Task: estimate the r2SCAN result for a (110)-oriented PdLi2Sb surface (space group F-43m, #216) (PdLi2Sb termination above PdLi2Sb).
Answer: vertical relaxation of surface lithium (negative towards the centre of the slab) -0.02 Å, vertical relaxation of surface antimony (negative towards the centre of the slab) 0.13 Å and vertical relaxation of surface palladium (negative towards the centre of the slab) -0.34 Å